Computed values

Crystal	System	Functional	Result
C + Zn system (two neutral atoms in free space)	lowest electronic state identified	scalar-relativistic r2SCAN	highest occupied molecular orbital (HOMO) energy at r = 1.5 Å -6.12 eV; highest occupied molecular orbital (HOMO) energy at r = 1.6 Å -6.19 eV; highest occupied molecular orbital (HOMO) energy at r = 1.8 Å -5.96 eV
Co + Ta system (two neutral atoms in free space)	lowest electronic state identified	scalar-relativistic r2SCAN	highest occupied molecular orbital (HOMO) energy at r = 0.7 Å -3.52 eV; highest occupied molecular orbital (HOMO) energy at r = 0.8 Å -4.53 eV; highest occupied molecular orbital (HOMO) energy at r = 0.9 Å -4.38 eV; highest occupied molecular orbital (HOMO) energy at r = 1 Å -4.29 eV; highest occupied molecular orbital (HOMO) energy at r = 1.1 Å -4.16 eV; highest occupied molecular orbital (HOMO) energy at r = 1.2 Å -3.33 eV
Be + Re system (two neutral atoms in free space)	lowest electronic state identified	scalar-relativistic r2SCAN	highest occupied molecular orbital (HOMO) energy at r = 1 Å -3.55 eV; highest occupied molecular orbital (HOMO) energy at r = 1.1 Å -4.53 eV; highest occupied molecular orbital (HOMO) energy at r = 1.2 Å -5.33 eV; highest occupied molecular orbital (HOMO) energy at r = 1.3 Å -5.63 eV; highest occupied molecular orbital (HOMO) energy at r = 1.4 Å -5.45 eV; highest occupied molecular orbital (HOMO) energy at r = 1.5 Å -5.23 eV
Rh + Te system (two neutral atoms in free space)	lowest electronic state identified	scalar-relativistic r2SCAN	highest occupied molecular orbital (HOMO) energy at r = 0.8 Å -4.82 eV; highest occupied molecular orbital (HOMO) energy at r = 0.9 Å -5.50 eV; highest occupied molecular orbital (HOMO) energy at r = 1 Å -5.73 eV; highest occupied molecular orbital (HOMO) energy at r = 1.1 Å -5.23 eV; highest occupied molecular orbital (HOMO) energy at r = 1.2 Å -4.46 eV; highest occupied molecular orbital (HOMO) energy at r = 1.3 Å -4.97 eV
O + Ca system (two neutral atoms in free space)	lowest electronic state identified	scalar-relativistic r2SCAN	highest occupied molecular orbital (HOMO) energy at r = 0.1 Å -2.03 eV; highest occupied molecular orbital (HOMO) energy at r = 0.125 Å -4.01 eV; highest occupied molecular orbital (HOMO) energy at r = 0.15 Å -4.17 eV; highest occupied molecular orbital (HOMO) energy at r = 0.2 Å -4.40 eV; highest occupied molecular orbital (HOMO) energy at r = 0.25 Å -4.48 eV; highest occupied molecular orbital (HOMO) energy at r = 0.3 Å -4.49 eV
an isolated pair of neutral Tc and Cd atoms	lowest electronic state found	scalar-relativistic r2SCAN	highest occupied molecular orbital (HOMO) energy at r = 2.4 Å -3.91 eV; highest occupied molecular orbital (HOMO) energy at r = 2.6 Å -3.70 eV
Pd + Sb system (two neutral atoms in free space)	lowest electronic state identified	scalar-relativistic r2SCAN	highest occupied molecular orbital (HOMO) energy at r = 0.35 Å -3.18 eV; highest occupied molecular orbital (HOMO) energy at r = 0.4 Å -4.83 eV; highest occupied molecular orbital (HOMO) energy at r = 0.45 Å -4.18 eV; highest occupied molecular orbital (HOMO) energy at r = 0.5 Å -5.31 eV; highest occupied molecular orbital (HOMO) energy at r = 0.6 Å -4.63 eV; highest occupied molecular orbital (HOMO) energy at r = 0.7 Å -3.20 eV
He + Bi system (two neutral atoms in free space)	lowest electronic state identified	scalar-relativistic r2SCAN	highest occupied molecular orbital (HOMO) energy at r = 0.1 Å -6.38 eV; highest occupied molecular orbital (HOMO) energy at r = 0.125 Å -6.31 eV; highest occupied molecular orbital (HOMO) energy at r = 0.15 Å -6.26 eV; highest occupied molecular orbital (HOMO) energy at r = 0.2 Å -6.23 eV; highest occupied molecular orbital (HOMO) energy at r = 0.25 Å -6.17 eV; highest occupied molecular orbital (HOMO) energy at r = 0.3 Å -6.05 eV
Ge + Hf system (two neutral atoms in free space)	lowest electronic state identified	scalar-relativistic r2SCAN	highest occupied molecular orbital (HOMO) energy at r = 0.35 Å -5.38 eV; highest occupied molecular orbital (HOMO) energy at r = 0.4 Å -6.88 eV; highest occupied molecular orbital (HOMO) energy at r = 0.45 Å -6.53 eV; highest occupied molecular orbital (HOMO) energy at r = 0.5 Å -5.77 eV; highest occupied molecular orbital (HOMO) energy at r = 0.6 Å -4.54 eV; highest occupied molecular orbital (HOMO) energy at r = 0.7 Å -4.53 eV
F + Ta system (two neutral atoms in free space)	lowest electronic state identified	scalar-relativistic r2SCAN	highest occupied molecular orbital (HOMO) energy at r = 1.1 Å -4.13 eV; highest occupied molecular orbital (HOMO) energy at r = 1.2 Å -3.97 eV; highest occupied molecular orbital (HOMO) energy at r = 1.3 Å -3.97 eV; highest occupied molecular orbital (HOMO) energy at r = 1.4 Å -4.06 eV; highest occupied molecular orbital (HOMO) energy at r = 1.5 Å -4.21 eV
Sn + Bi system (two neutral atoms in free space)	lowest electronic state identified	scalar-relativistic r2SCAN	highest occupied molecular orbital (HOMO) energy at r = 1.5 Å -4.28 eV; highest occupied molecular orbital (HOMO) energy at r = 1.6 Å -4.62 eV; highest occupied molecular orbital (HOMO) energy at r = 1.8 Å -5.19 eV; highest occupied molecular orbital (HOMO) energy at r = 2 Å -5.65 eV; highest occupied molecular orbital (HOMO) energy at r = 2.2 Å -5.65 eV; highest occupied molecular orbital (HOMO) energy at r = 2.4 Å -5.36 eV
Cs + Hg system (two neutral atoms in free space)	lowest electronic state identified	scalar-relativistic r2SCAN	highest occupied molecular orbital (HOMO) energy at r = 1.5 Å -2.45 eV; highest occupied molecular orbital (HOMO) energy at r = 1.6 Å -2.40 eV; highest occupied molecular orbital (HOMO) energy at r = 1.8 Å -2.25 eV; highest occupied molecular orbital (HOMO) energy at r = 2 Å -2.08 eV; highest occupied molecular orbital (HOMO) energy at r = 2.2 Å -1.92 eV; highest occupied molecular orbital (HOMO) energy at r = 2.4 Å -1.79 eV
B + Ta system (two neutral atoms in free space)	lowest electronic state identified	scalar-relativistic r2SCAN	highest occupied molecular orbital (HOMO) energy at r = 1 Å -3.89 eV; highest occupied molecular orbital (HOMO) energy at r = 1.1 Å -3.92 eV; highest occupied molecular orbital (HOMO) energy at r = 1.2 Å -3.71 eV; highest occupied molecular orbital (HOMO) energy at r = 1.3 Å -3.62 eV; highest occupied molecular orbital (HOMO) energy at r = 1.4 Å -3.58 eV; highest occupied molecular orbital (HOMO) energy at r = 1.5 Å -4.59 eV
Si + Mn system (two neutral atoms in free space)	lowest electronic state identified	scalar-relativistic r2SCAN	highest occupied molecular orbital (HOMO) energy at r = 1 Å -3.47 eV; highest occupied molecular orbital (HOMO) energy at r = 1.1 Å -3.44 eV; highest occupied molecular orbital (HOMO) energy at r = 1.2 Å -3.24 eV; highest occupied molecular orbital (HOMO) energy at r = 1.3 Å -3.81 eV; highest occupied molecular orbital (HOMO) energy at r = 1.4 Å -3.78 eV; highest occupied molecular orbital (HOMO) energy at r = 1.5 Å -4.05 eV
P + As system (two neutral atoms in free space)	lowest electronic state identified	scalar-relativistic r2SCAN	highest occupied molecular orbital (HOMO) energy at r = 0.5 Å -2.52 eV; highest occupied molecular orbital (HOMO) energy at r = 0.6 Å -2.47 eV; highest occupied molecular orbital (HOMO) energy at r = 0.7 Å -2.93 eV; highest occupied molecular orbital (HOMO) energy at r = 0.8 Å -3.37 eV; highest occupied molecular orbital (HOMO) energy at r = 0.9 Å -3.70 eV; highest occupied molecular orbital (HOMO) energy at r = 1 Å -4.08 eV
Ti + Ir system (two neutral atoms in free space)	lowest electronic state identified	scalar-relativistic r2SCAN	highest occupied molecular orbital (HOMO) energy at r = 1.3 Å -3.19 eV; highest occupied molecular orbital (HOMO) energy at r = 1.4 Å -3.31 eV; highest occupied molecular orbital (HOMO) energy at r = 1.5 Å -3.42 eV; highest occupied molecular orbital (HOMO) energy at r = 1.6 Å -3.49 eV; highest occupied molecular orbital (HOMO) energy at r = 1.8 Å -3.57 eV
O + Sr system (two neutral atoms in free space)	lowest electronic state identified	scalar-relativistic r2SCAN	highest occupied molecular orbital (HOMO) energy at r = 1.6 Å -3.61 eV
an isolated pair of neutral In and Re atoms	lowest electronic state found	scalar-relativistic r2SCAN	highest occupied molecular orbital (HOMO) energy at r = 1.5 Å -4.34 eV; highest occupied molecular orbital (HOMO) energy at r = 1.6 Å -4.37 eV; highest occupied molecular orbital (HOMO) energy at r = 1.8 Å -4.52 eV; highest occupied molecular orbital (HOMO) energy at r = 2 Å -4.62 eV; highest occupied molecular orbital (HOMO) energy at r = 2.2 Å -4.27 eV; highest occupied molecular orbital (HOMO) energy at r = 2.4 Å -4.34 eV
Fe + Sb system (two neutral atoms in free space)	lowest electronic state identified	scalar-relativistic r2SCAN	highest occupied molecular orbital (HOMO) energy at r = 0.7 Å -5.18 eV; highest occupied molecular orbital (HOMO) energy at r = 0.8 Å -5.20 eV; highest occupied molecular orbital (HOMO) energy at r = 0.9 Å -5.26 eV; highest occupied molecular orbital (HOMO) energy at r = 1 Å -5.18 eV; highest occupied molecular orbital (HOMO) energy at r = 1.1 Å -5.32 eV; highest occupied molecular orbital (HOMO) energy at r = 1.2 Å -4.22 eV
an isolated pair of neutral Ge and Cd atoms	lowest electronic state found	scalar-relativistic r2SCAN	highest occupied molecular orbital (HOMO) energy at r = 1.4 Å -5.74 eV; highest occupied molecular orbital (HOMO) energy at r = 1.5 Å -5.60 eV; highest occupied molecular orbital (HOMO) energy at r = 1.6 Å -5.46 eV; highest occupied molecular orbital (HOMO) energy at r = 1.8 Å -5.20 eV; highest occupied molecular orbital (HOMO) energy at r = 2 Å -4.98 eV; highest occupied molecular orbital (HOMO) energy at r = 2.2 Å -4.78 eV
an isolated pair of neutral Rb and Lu atoms	lowest electronic state found	scalar-relativistic r2SCAN	highest occupied molecular orbital (HOMO) energy at r = 0.8 Å -3.86 eV; highest occupied molecular orbital (HOMO) energy at r = 0.9 Å -4.09 eV; highest occupied molecular orbital (HOMO) energy at r = 1 Å -3.94 eV; highest occupied molecular orbital (HOMO) energy at r = 1.1 Å -3.69 eV; highest occupied molecular orbital (HOMO) energy at r = 1.2 Å -3.96 eV; highest occupied molecular orbital (HOMO) energy at r = 1.3 Å -3.19 eV
S + Zr system (two neutral atoms in free space)	lowest electronic state identified	scalar-relativistic r2SCAN	highest occupied molecular orbital (HOMO) energy at r = 0.2 Å -3.71 eV; highest occupied molecular orbital (HOMO) energy at r = 0.25 Å -3.69 eV; highest occupied molecular orbital (HOMO) energy at r = 0.3 Å -3.54 eV; highest occupied molecular orbital (HOMO) energy at r = 0.35 Å -3.40 eV; highest occupied molecular orbital (HOMO) energy at r = 0.4 Å -2.72 eV; highest occupied molecular orbital (HOMO) energy at r = 0.45 Å -5.37 eV
Sr + Te system (two neutral atoms in free space)	lowest electronic state identified	scalar-relativistic r2SCAN	highest occupied molecular orbital (HOMO) energy at r = 1.3 Å -3.26 eV; highest occupied molecular orbital (HOMO) energy at r = 1.4 Å -3.01 eV; highest occupied molecular orbital (HOMO) energy at r = 1.5 Å -3.43 eV; highest occupied molecular orbital (HOMO) energy at r = 1.6 Å -3.45 eV; highest occupied molecular orbital (HOMO) energy at r = 1.8 Å -3.41 eV; highest occupied molecular orbital (HOMO) energy at r = 2 Å -3.60 eV
an isolated pair of neutral F and Cr atoms	lowest electronic state found	scalar-relativistic r2SCAN	highest occupied molecular orbital (HOMO) energy at r = 1.5 Å -4.54 eV